DFT results

polar orthorhombic (Pca21) ZrO2 with Ga on 9.38% of the cation sites and V on 9.38% of the cation sites, 0 GPa, Zr26Ga3V3O64 quasirandom supercell, single configuration, single domain, 1-axis on the long axis, 3-axis on the polarization vector as defined from cubic fluorite by PBEsol (remark: not checked against measurements) => C44 65 GPa, C55 38 GPa, C66 69 GPa
clean m-ZrO2(-111), surface Zr atom (bonded to 6 O, and to O of the adsorbate; 1.4 Å below the adsorbate-free surface's top heavy atom; one of 2 alike) beside reacted dicobalt hexacarbonyl tert-butylacetylene (rearranged), adsorbed at an areal density of 0.75/nm² by r2SCAN+rVV10 (remark: other products may be lower) => minimum Zr–O bond length 2.05 Å, length of the longest zirconium–oxygen bond 2.16 Å, zirconium–oxygen bond distance to the adsorbate 2.55 Å
bare monoclinic HfO2(001), C atom (in C2H5; bonded to 3 H and C) of reacted AlEt3 (split into C4H10Al (on Hf and O) and C2H5 (on Hf)), coverage 0.95 per nm² by r2SCAN ΔSCF on r2SCAN+rVV10 geometries (remark: its lab check passed, but had no case like this; the surface is metastable, as it has a lower form; other products may be lower) => C 1s binding energy (referenced to the vacuum level of the adsorbate-free surface, calibrated to one measured line) 289.59 eV
amorphous InGaZnO_x (In/Ga/Zn molar ratio 1/4/1), metal with a share of the trapped electrons at interstitial H (charge -1; with two electrons trapped on metals) by LAK ΔSCF on r2SCAN geometries (remark: not checked against measurements; a learned potential made the glass; some sites may ionize in a larger cell; some sites aren't minima in HSE06; most sites include a lasting rearrangement of the glass; most sites are probably less stable than at charge +1) => site-to-site variation (1σ) in the In 3d core-level shift across the 33 sites where the atom in question is In 0.27 eV
rutile titanium(IV) oxide (space group #136), Cu-for-Ti substitution (CuTi), μ_tot(q = +2) = 5 μB, μ_tot(q = +1) = 4 μB, q = +1 in a metastable atomic configuration by HSE06 (remark: the same atoms are lower as another defect; depends on the cell's size; from an extrapolated curve; such values missed their lab check) => relaxation energy in charge state +2, from the equilibrium geometry of charge state +1 1.07 eV, Huang–Rhys S of the final charge state +2 after a vertical transition at the geometry of charge state +1 34
H2* → 2 H* on Si-terminated CoSi2(111) with 9.9 Cl atoms per nm² preadsorbed, cell cross-section 1.12 nm^2 by rev-vdW-DF2 (remark: this method missed its lab check on clean surfaces' barriers; the layer has a lower arrangement that the search missed; the barrier may be too high, as the path starts above the reactants' lowest state; the surface itself rearranges; counts from the reactant's rearranged layer; the top may be too high, as its layer is in a higher form than the reactant's; may include a further rebuilding of the surface; DFT didn't follow the whole path; the clean surface's value is doubtful) => TS energy shift, covered minus clean surface, gas-referenced 0.97 eV
substitutional Sn at a lattice site 3.4 Å below the ferromagnetic Ni(100) surface by rev-vdW-DF2 (remark: this method missed its lab check on pure metals) => replacement energy of Ni by Sn, with α-Sn as the Sn source and ferromagnetic solid Ni as the Ni reservoir -0.12 eV, segregation energy E_seg with respect to the same type of site at a depth of 5.2 Å (negative if this site is favoured) 0.01 eV
reaction MoH2Cp2* → MoHCp2* + H* on Si-terminated Mo5Si3(110) by rev-vdW-DF2 (remark: this method missed its lab check) => E_TS − E_IS, with the adsorbed reactant as initial state 0.23 eV, transition-state energy relative to the gas-phase reactant -1.34 eV
non-crystalline Al2O3 layer over a non-crystalline InGaZnO4 underlayer, O vacancy with added H (charge +3; 2.1 Å into the amorphous InGaZnO4 from the interface; nearest its centre are H at 0.0 Å, O at 1.0 Å and O at 2.2 Å) in a stack by PBEsol on HSE06 geometries (remark: atoms' shifts narrowly missed their lab check; one small model of the interface; includes a wider rearrangement of the stack; an unsure alignment; atoms move off their sites; the passivant doesn't stay bonded at the defect) => defect-induced initial-state O 1s CLS of a single atom at 1.0 Å from the centre of the defect 1.41 eV, defect-induced initial-state O 1s CLS of a single atom at 2.2 Å from the centre of the defect 0.85 eV, defect-induced initial-state O 1s CLS of a single atom at 2.4 Å from the centre of the defect 0.88 eV, defect-induced initial-state Zn 2p CLS of a single atom at 2.5 Å from the centre of the defect 0.37 eV, defect-induced initial-state In 3d CLS of a single atom at 2.6 Å from the centre of the defect 0.88 eV, defect-induced initial-state In 3d CLS of a single atom at 2.7 Å from the centre of the defect 0.34 eV
Si3N4 (trisilicon tetranitride), primary knock-on nitrogen atom, β-Si3N4 lattice, threefold-axis site, 3 Si nearest neighbours, 182-atom supercell, 0 K, recoil roughly along a bond, 3° off it, toward that neighbour, 3° from the closest bond direction, 87° from the c axis, line passing 0.1 Å from the Si atom 1.7 Å ahead, one trajectory after a 51.4 eV kick by r2SCAN molecular dynamics => displacement of the primary knock-on atom from its lattice site at 2.54 fs 0.64 Å, displacement of the primary knock-on atom from its lattice site at 3.43 fs 0.79 Å, displacement of the primary knock-on atom from its lattice site at 5.1 fs 0.86 Å, displacement of the primary knock-on atom from its lattice site at 7.76 fs 0.63 Å, displacement of the primary knock-on atom from its lattice site at 11.38 fs 0.31 Å, displacement of the primary knock-on atom from its lattice site at 17.53 fs 0.71 Å
P21/c-phase ZrO2 with 3.12% of the cation sites taken by Al and 1.56% of the anion sites taken by Cl, stress-free, Zr31AlO63Cl SQS supercell, one configuration by PBEsol (remark: not checked against measurements) => energy difference from the polar Pca2_1 phase, E − E(Pca2_1) -49.7 meV per formula unit
NbSi2 (niobium disilicide) (space group #180), free-standing [2-1-10] nanowire (d = 1.08 nm), longitudinal transport at 300 K, one 30-atom Nb10Si20 unit per period by PBEsol + non-self-consistent spin-orbit coupling on rescaled r2SCAN geometries (remark: not checked against measurements; partly reconstructed from the ideal cut; functionals differ widely on its moments; its moments gain little, and may vanish with more k-points; very sensitive to the Fermi level) => G_ball 2.00 G₀, Sharvin conductance per unit area 0.171 ×10¹⁵ S/m², (G_bal/A)/(G_bal/A)_bulk 0.473, conductivity ratio σ/σ_bulk assuming equal, constant relaxation times 0.211
zinc blende ZnS, B_i migration, path: the lowest for long-range travel, charge -1 by HSE06 (remark: a rival form or path lies close; not checked against measurements) => lowest eigenvalue of the saddle-point elastic dipole tensor relative to the orientation-averaged ground state (positive for lattice expansion) -6.8 eV, intermediate principal value of the saddle-point elastic dipole tensor relative to the orientation-averaged ground state (positive = expansive) -1.1 eV, ΔP_max, largest principal elastic dipole of the transition state after subtracting the orientation-averaged ground-state dipole (positive for dilatation of the crystal) 6.3 eV
V interstitial in a-NbN, optimized from starting points in the largest free-volume pockets, avg. over sites by PBEsol on r2SCAN geometries (remark: not checked against measurements; a learned potential made the glass; the glass settled further at some sites) => heat of solution relative to bulk V -0.81 eV
MgO (magnesium monoxide) (space group #225), B-for-Mg substitution (BMg), total magnetic moment 0 μB for q = +1 and 1 μB for q = 0 by HISS (remark: from an extrapolated curve; such barriers missed their lab check, and real ones can be far lower) => height of the crossing point above the initial-state minimum in the configuration coordinate diagram, electron capture at q = +1 0.05 eV, Marcus activation energy for electron capture by the defect in charge state +1 0.05 eV, Marcus hole-capture barrier, q = 0 2.16 eV
2-atom Ti cluster on the bare RuAl(110) surface, lowest-energy isomer identified, without surface reaction by PBEsol (remark: the same calculation in r2SCAN+rVV10 missed its lab check) => binding energy per atom relative to isolated adatoms (positive = bound) -0.12 eV, detachment energy of one atom to an isolated adatom -0.23 eV, E_form per atom (vs. bulk metal) -0.64 eV, E_b/n relative to isolated gas-phase atoms (positive = bound) 6.46 eV
Zr3Al (space group Pm-3m), interstitial C next to a vacancy of Zr by r2SCAN (remark: probably only metastable against splitting into two defects) => ΔV_rel, 216-site supercell 1.6 Å3, minimum interatomic distance between the defect atom and Zr 2.19 Å, distance from the C defect atom to the center of the vacant site 2.15 Å
α-cristobalite SiO2(101) with a single-silanol density of 4.9 nm⁻², band of the C-C stretch of CH3 bonded to C (the lower in wavenumber of 2 such; 3 modes per cell) at the reacting site after the step O-H* + Hf(OiPr)4 → O-Hf(OiPr)3* + iPrOH, supercell cross-section 1.6 nm² by r2SCAN+rVV10 (remark: the product may have lower forms) => average bond length for the stretching mode 1.519 Å, longitudinal Cartesian force constant between the bonded atoms 18.3 eV/Å², portion of the band attributable to the stated motion 54 %
the aqueous cleavage of the Si-Si bond of Si(SiH3)(OH)2-SiH3 (a cluster model of silicon) by HF2⁻, 4 further explicit waters, etchant at 1 mol/L, associative path by PBE0-D3(BJ)/SMD//B3LYP-D4 (remark: this method missed its lab check; in ωB97M-V/SMD it lies below a neighboring minimum, so is no barrier from that side) => Gibbs free energy change at 25 °C from the separated reactants to transition state 4 (in which 3 H transfers occur) 26.4 kJ/mol
4H-carborundum, defect pair of O in an interstitial position and a Ga-for-Si substitution (O_i–Ga_Si), most favourable atomic arrangement for each defect charge by DD-r2SCAN (remark: not checked against measurements) => minimum eigenvalue of the elastic dipole tensor P(q = +1), electron chemical potential at the VBM (positive for a defect that expands the host) 14.2 eV, intermediate principal value of the elastic dipole tensor (positive = expansive) for charge state +1, Fermi level at the VBM 15.9 eV, largest principal value of the elastic dipole tensor in charge state +1 with the Fermi level at the VBM (positive for lattice expansion) 31.1 eV
amorphous gallium zinc oxide with an atomic Ga:Zn ratio of 2:1, O atom (bonded to 2 Ga and 1 Zn; to 2 Ga without the defect; 3.97 Å from the defect) at interstitial H (charge +1; as a hydroxyl; nearest metals Ga at 2.3 Å, Zn at 2.6 Å, Zn at 2.6 Å, Ga at 3.1 Å and Zn at 3.1 Å) by HSE06 on r2SCAN geometries (remark: such values missed their lab check; a learned potential made the glass) => C_Q(¹⁷O) 5.50 MHz
gas-phase ligand-exchange reaction TiBr4 + Ga(CH3)3 → Ti(CH3)Br3 + Ga(CH3)2Br by PW6B95-D3(BJ)//ωB97X-D3(BJ) (remark: not checked against measurements) => enthalpy change at 298 K from the separated reactants to the singlet activated complex of step 2 of 2 3.6 kJ/mol
zinc-blende GaAs (space group F-43m), As on Ga's site next to N on As's site, in its lowest form at each charge by r2SCAN => defect relaxation volume for q = 0 -17.1 Å3, strain derivative of the formation energy in charge state 0 under tensile biaxial strain in the (001) plane 89 meV/%, strain derivative of the defect formation energy for uniaxial stress along [110] (tensile strain positive), charge state 0, minimum over defect orientations -19 meV/%, dE_f/dε for uniaxial stress ∥ [110] (ε > 0 in tension, q = 0, max. over orientations) 106 meV/%
B3 aluminium arsenide, Ti-for-Al substitution (TiAl), most favourable atomic arrangement for each defect charge by HSE06 (remark: not checked against measurements) => Ω_rel for q = +1 with E_F at the valence-band maximum 3.3 Å3, V_rel (q = +1, E_F = CBM) -0.2 Å3, dE_f/dε_∥ ((001) biaxial strain, tension positive, charge state +1, E_F = E_VBM) -16 meV/%, strain derivative of the defect formation energy under uniaxial tension along [110], charge state +1, Fermi level at the VBM -8 meV/%
wurtzite gallium mononitride (space group #186), defect pair of Be in an interstitial position and a B-for-Ga substitution (Be_i–B_Ga), charge +1, spin 1/2, about Cs symmetry, nucleus: B with 3 N at 1.51 to 1.65 Å and 1 Be at 1.89 Å, part of the defect and with the most spin by r2SCAN on HSE06 geometries (remark: this charge is never the stable one; in a test radical the isotropic part was over 25% off the all-electron value) => ¹¹B Fermi contact term A_iso 275 MHz, ¹¹B anisotropic hyperfine constant b (A∥ = a + 2b) 34.1 MHz
clean (001)-oriented C54 TiSi2 surface, surface Si atom (bonded to 2 Si and 3 Ti, and to S of the adsorbate; 0.1 Å below the adsorbate-free surface's top heavy atom) beside reacted SF4 (split into S (on Si and Ti), 3 × F (on Ti) and F (on Si and Ti)), adsorbed at an areal density of 0.64/nm² by PBEsol ΔSCF on r2SCAN+rVV10 geometries (remark: its lab check passed, but had no case like this; the thin slab distorts; the surface is metastable, as it has a lower form; other products may be lower) => Si 2p3/2 BE (vs. E_F, one-point calibration to experiment) 99.79 eV, Si 2p3/2 relative binding energy (substrate line set to zero) 0.64 eV
(111) face of bare platinum, ordered monolayer of the carboxylic acid C3H6O2 (R-COOH → RCOO* + ½ H2, R = ethyl), molecules packed at 5 per nm², 1 to a cell by r2SCAN+rVV10 on rev-vdW-DF2 geometries (remark: not checked against measurements) => average reaction energy per adsorbate (uncoated surface and gas as reference, negative = favourable) -0.61 eV, work function of the surface without the monolayer 5.84 eV
amorphous In-Zn oxide (In:Zn = 1:2), Zn atom (bonded to 3 O; to 4 O without the defect; 2.46 Å from the defect) at an O vacancy (charge 0; the missing O was bonded to 5 Zn; nearest metals Zn at 1.7 Å, Zn at 1.8 Å, Zn at 2.0 Å, Zn at 2.1 Å and Zn at 2.5 Å) by r2SCAN (remark: not checked against measurements; a learned potential made the glass; it may ionize in a larger cell; with the core hole its sign may differ) => ΔE_B(Zn 1s, initial state) with respect to the pristine-film Zn average 0.60 eV, change in the atom's initial-state Zn 1s binding energy on introducing the defect 0.48 eV
w-aluminium nitride, defect pair of a Ti-for-Al substitution and a S-for-N substitution (TiAl–SN), charge +1, spin 1/2, about Cs symmetry, nucleus: Ti with 4 N at 1.91 to 2.38 Å and 1 S at 2.36 Å, part of the defect and with the most spin by r2SCAN on HSE06 geometries (remark: not checked against measurements) => C_Q(⁴⁷Ti) -28.7 MHz
bare cubic TaN(100), distorted, C atom (in CF2; bonded to 2 F, and to 2 Ta of the surface) of reacted CF3 (split into CF2 (on Ta) and F (on Ta)), coverage 0.65 per nm² by r2SCAN+rVV10 (remark: the thin slab distorts; the surface is metastable, as it has a lower form; other products may be lower) => minimum C–F bond length 1.38 Å, length of the longest carbon–fluorine bond 1.39 Å, r(C_ads–Ta_surf) 2.25 Å, height relative to the topmost heavy atom of the surface before adsorption 1.4 Å
the reaction Rh(EtCp)(chd)* → Rh(chd)* + (EtCp)* on Rh(111) precovered with 10.2 H per nm², 1.57 nm² cell, chd: 1,3-cyclohexadiene by optB88-vdW//rev-vdW-DF2 (remark: the same calculation in rev-vdW-DF2 missed its lab check on clean surfaces' barriers; DFT didn't follow the whole path; the saddle is mainly another motion than the bond's breaking) => E_TS − E_IS, with the adsorbed reactant as initial state 0.59 eV
fourth intermediate in the aqueous cleavage of the Ta-O bond of TaO(OH)2-OTaO(OH)2 (a cluster model of Ta2O5) by HF2⁻, 3 further explicit waters, etchant at 1 mol/L, a path on which the metal first binds the new group; at this point: with the bond whole and a new group other than water on the metal by ωB97M-V/SMD//B3LYP-D4 => Wiberg index of the scissile Ta–O bond to the leaving group 0.46, central Ta atomic charge (IAO) 2.06 e, IAO atomic charge on the departing O atom -0.82 e